DFT results

Formula; Symmetry; Case; Functional; Closest He-Al contact [Å]; Closest He-Au contact [Å]; d(He–nearest occupied ideal Al site) [Å]; Separation between the helium atom and the closest vacant gold lattice site [Å]
AuAl2; Fm-3m; He trapped at a vacancy of Au, He next to 8 Al and 5 Au; r2SCAN meta-GGA; 2.62; 2.97; 2.58; 3.0